| crystal | space group | functional | result |
|---|---|---|---|
| Ca2 In1 Si2 | #65 | DFT-r2SCAN | free-carrier plasma frequency 4.51 eV; root-mean-square Fermi velocity 7.28 ×10⁵ m/s; product of electrical resistivity ρ and carrier mean free path λ 18.4 ×10⁻¹⁶ Ω m²; ωp,min 4.24 eV; max. plasma freq. 4.89 eV; resistivity–mean free path product along the best axis 16.7 ×10⁻¹⁶ Ω m² |
| BaLaIr4Ge4 | P4/mmm | DFT-r2SCAN | free-carrier plasma frequency 3.23 eV; root-mean-square Fermi velocity 3.81 ×10⁵ m/s; product of electrical resistivity ρ and carrier mean free path λ 20.8 ×10⁻¹⁶ Ω m²; ωp,min 2.76 eV; max. plasma freq. 4.01 eV; resistivity–mean free path product along the best axis 14.6 ×10⁻¹⁶ Ω m² |
| AuTi4S8 | F-43m | DFT-r2SCAN | free-carrier plasma frequency 1.81 eV; root-mean-square Fermi velocity 2.20 ×10⁵ m/s; product of electrical resistivity ρ and carrier mean free path λ 34.8 ×10⁻¹⁶ Ω m² |
| ZrCrCo4 | F-43m | DFT-r2SCAN | free-carrier plasma frequency 3.58 eV; root-mean-square Fermi velocity 2.32 ×10⁵ m/s; product of electrical resistivity ρ and carrier mean free path λ 9.52 ×10⁻¹⁶ Ω m²; charge-current spin polarization Pj -12 % |
| Ge1 La4 S3 | #166 | r²SCAN+rVV10 | free-carrier plasma frequency 3.01 eV; root-mean-square Fermi velocity 5.35 ×10⁵ m/s; product of electrical resistivity ρ and carrier mean free path λ 30.6 ×10⁻¹⁶ Ω m²; ωp,min 2.42 eV; max. plasma freq. 3.26 eV; resistivity–mean free path product along the best axis 25.7 ×10⁻¹⁶ Ω m² |
| Nb12 Pd3 Ta1 | #47 | DFT-r2SCAN | free-carrier plasma frequency 2.36 eV; root-mean-square Fermi velocity 1.88 ×10⁵ m/s; product of electrical resistivity ρ and carrier mean free path λ 18.9 ×10⁻¹⁶ Ω m²; ωp,min 1.91 eV; max. plasma freq. 2.82 eV; resistivity–mean free path product along the best axis 13.7 ×10⁻¹⁶ Ω m² |
| Au3 Ga8 Tb3 | #71 | DFT-r2SCAN | free-carrier plasma frequency 2.89 eV; root-mean-square Fermi velocity 5.30 ×10⁵ m/s; product of electrical resistivity ρ and carrier mean free path λ 35.2 ×10⁻¹⁶ Ω m²; ωp,min 2.55 eV; max. plasma freq. 3.21 eV; resistivity–mean free path product along the best axis 30.1 ×10⁻¹⁶ Ω m² |
| AgCuF4 | I4/mcm | r²SCAN+U | free-carrier plasma frequency 1.32 eV; root-mean-square Fermi velocity 1.14 ×10⁵ m/s; product of electrical resistivity ρ and carrier mean free path λ 35.5 ×10⁻¹⁶ Ω m²; ωp,min 1.24 eV; max. plasma freq. 1.46 eV; resistivity–mean free path product along the best axis 31.1 ×10⁻¹⁶ Ω m² |
| CaRhBi3 | Amm2 | r²SCAN+rVV10 | free-carrier plasma frequency 3.92 eV; root-mean-square Fermi velocity 5.69 ×10⁵ m/s; product of electrical resistivity ρ and carrier mean free path λ 19.4 ×10⁻¹⁶ Ω m²; ωp,min 3.58 eV; max. plasma freq. 4.52 eV; resistivity–mean free path product along the best axis 15.0 ×10⁻¹⁶ Ω m² |
| Ag9 Al2 La3 | #71 | DFT-r2SCAN | free-carrier plasma frequency 3.24 eV; root-mean-square Fermi velocity 4.08 ×10⁵ m/s; product of electrical resistivity ρ and carrier mean free path λ 20.7 ×10⁻¹⁶ Ω m²; ωp,min 2.64 eV; max. plasma freq. 3.80 eV; resistivity–mean free path product along the best axis 16.5 ×10⁻¹⁶ Ω m² |
| Au6GaGe | P-1 | DFT-r2SCAN | free-carrier plasma frequency 6.10 eV; root-mean-square Fermi velocity 9.95 ×10⁵ m/s; product of electrical resistivity ρ and carrier mean free path λ 13.6 ×10⁻¹⁶ Ω m²; ωp,min 5.94 eV; max. plasma freq. 6.32 eV; resistivity–mean free path product along the best axis 12.5 ×10⁻¹⁶ Ω m² |
| Al2 Fe1 Hf3 Zr3 | #189 | DFT-r2SCAN | free-carrier plasma frequency 2.98 eV; root-mean-square Fermi velocity 2.64 ×10⁵ m/s; product of electrical resistivity ρ and carrier mean free path λ 18.0 ×10⁻¹⁶ Ω m²; ωp,min 1.50 eV; max. plasma freq. 4.70 eV; resistivity–mean free path product along the best axis 8.79 ×10⁻¹⁶ Ω m² |
| Ag1 As1 Cu2 Te4 | #121 | r²SCAN+rVV10 | free-carrier plasma frequency 1.29 eV; root-mean-square Fermi velocity 3.50 ×10⁵ m/s; product of electrical resistivity ρ and carrier mean free path λ 106 ×10⁻¹⁶ Ω m²; ωp,min 1.29 eV; max. plasma freq. 1.31 eV; resistivity–mean free path product along the best axis 105 ×10⁻¹⁶ Ω m² |
| Ga1 Si1 Zr1 | #63 | DFT-r2SCAN | free-carrier plasma frequency 4.78 eV; root-mean-square Fermi velocity 6.16 ×10⁵ m/s; product of electrical resistivity ρ and carrier mean free path λ 14.5 ×10⁻¹⁶ Ω m²; ωp,min 3.84 eV; max. plasma freq. 5.21 eV; resistivity–mean free path product along the best axis 11.9 ×10⁻¹⁶ Ω m² |
| Ge4 Rh7 Y3 | #12 | DFT-r2SCAN | free-carrier plasma frequency 2.45 eV; root-mean-square Fermi velocity 3.08 ×10⁵ m/s; product of electrical resistivity ρ and carrier mean free path λ 28.1 ×10⁻¹⁶ Ω m²; ωp,min 2.01 eV; max. plasma freq. 2.99 eV; resistivity–mean free path product along the best axis 20.5 ×10⁻¹⁶ Ω m² |
| A-site-ordered perovskite NdCu3Ru4O12 | - | r²SCAN+U | free-carrier plasma frequency 2.00 eV; root-mean-square Fermi velocity 2.42 ×10⁵ m/s; product of electrical resistivity ρ and carrier mean free path λ 32.5 ×10⁻¹⁶ Ω m²; charge-current spin polarization Pj -100 % |
| CaMo6Se4S4 | P1 | DFT-r2SCAN | free-carrier plasma frequency 0.69 eV; root-mean-square Fermi velocity 1.34 ×10⁵ m/s; product of electrical resistivity ρ and carrier mean free path λ 153 ×10⁻¹⁶ Ω m²; ωp,min 0.56 eV; max. plasma freq. 0.83 eV; resistivity–mean free path product along the best axis 109 ×10⁻¹⁶ Ω m² |
| Sc2Rh2Ga3Al | Cm | DFT-r2SCAN | free-carrier plasma frequency 4.64 eV; root-mean-square Fermi velocity 4.80 ×10⁵ m/s; product of electrical resistivity ρ and carrier mean free path λ 11.6 ×10⁻¹⁶ Ω m²; ωp,min 4.26 eV; max. plasma freq. 5.11 eV; resistivity–mean free path product along the best axis 9.98 ×10⁻¹⁶ Ω m² |
| Cr1 Ni14 V1 | #123 | DFT-r2SCAN | free-carrier plasma frequency 3.05 eV; root-mean-square Fermi velocity 1.73 ×10⁵ m/s; product of electrical resistivity ρ and carrier mean free path λ 11.4 ×10⁻¹⁶ Ω m²; ωp,min 2.58 eV; max. plasma freq. 3.26 eV; resistivity–mean free path product along the best axis 10.4 ×10⁻¹⁶ Ω m² |
| FePt3Zn | C2/c | DFT-r2SCAN | free-carrier plasma frequency 4.88 eV; root-mean-square Fermi velocity 5.32 ×10⁵ m/s; product of electrical resistivity ρ and carrier mean free path λ 13.0 ×10⁻¹⁶ Ω m²; ωp,min 4.19 eV; max. plasma freq. 5.31 eV; resistivity–mean free path product along the best axis 10.6 ×10⁻¹⁶ Ω m² |
| ordered Y2BiSb0.5As0.5 | #10 | r²SCAN+rVV10 | free-carrier plasma frequency 1.98 eV; root-mean-square Fermi velocity 6.05 ×10⁵ m/s; product of electrical resistivity ρ and carrier mean free path λ 78.5 ×10⁻¹⁶ Ω m²; ωp,min 1.86 eV; max. plasma freq. 2.19 eV; resistivity–mean free path product along the best axis 65.3 ×10⁻¹⁶ Ω m² |
| EuSi2 | I41/amd | DFT-r2SCAN | free-carrier plasma frequency 2.65 eV; root-mean-square Fermi velocity 3.98 ×10⁵ m/s; product of electrical resistivity ρ and carrier mean free path λ 29.7 ×10⁻¹⁶ Ω m²; ωp,min 2.36 eV; max. plasma freq. 2.78 eV; resistivity–mean free path product along the best axis 27.4 ×10⁻¹⁶ Ω m² |
| Rh4 Sb1 | #87 | DFT-r2SCAN | free-carrier plasma frequency 3.54 eV; root-mean-square Fermi velocity 2.44 ×10⁵ m/s; product of electrical resistivity ρ and carrier mean free path λ 10.7 ×10⁻¹⁶ Ω m²; ωp,min 3.33 eV; max. plasma freq. 3.93 eV; resistivity–mean free path product along the best axis 8.78 ×10⁻¹⁶ Ω m² |
| RuH | Fm-3m | DFT-r2SCAN | free-carrier plasma frequency 8.81 eV; root-mean-square Fermi velocity 6.53 ×10⁵ m/s; product of electrical resistivity ρ and carrier mean free path λ 4.26 ×10⁻¹⁶ Ω m² |